Calculated properties

adsorbate-free TiN(100) paired with non-crystalline SiO2 bearing 4.1 OH per square nanometre, initial uptake of bis(cyclopentadienyl)dihydridomolybdenum after the inhibitor aniline (100 Pa; a full layer wherever it stays), precursor partial pressure 10 Pa / transition-state theory on rev-vdW-DF2//r2SCAN+rVV10 (no better than guessing on published processes) (remark: this method missed its lab check on sticking probabilities; first steps on ideal surfaces, not a film's selectivity; one patch of a glass that a learned potential made; the slab has a lower form; this approach missed its lab check on selectivity; uptake on SiO2 may be too high; uptake on TiN(100) is rough) / log10 of the uptake rate on TiN(100) over that on SiO2 (350 °C): -32.5